{"compound": "stibnite antimony trisulfide", "space_group": "Pnma", "system": "boron replacing antimony, Wyckoff position 4c, coordinated by 6 S at an average distance of 2.84 Å", "method": "HSE06", "nearest-neighbor B-S distance (charge state 0) [Å]": 1.83, "B displacement from the ideal lattice site, charge state 0 [Å]": 1.14, "nearest-neighbor B-S distance (charge state -2) [Å]": 1.78, "B displacement from the ideal lattice site, charge state -2 [Å]": 1.39}